r2SCAN+rVV10 gives a surface Ti atom (bonded to 12 Ti; 2.2 Å below the surface's top heavy atom; one of 16 alike) of pristine Ti(0001) a Ti-Ti bond length (min) of 2.77 Å and a longest Ti-Ti bond distance of 2.99 Å.